| Formula | Symmetry | Functional | Bethe–Salpeter N 1s photoabsorption cross section at the lowest-energy peak [Mb] |
|---|---|---|---|
| CNBr | Pmmn | the Bethe-Salpeter equation for an X-ray absorption spectrum (on r2SCAN's bands) | 10.224 |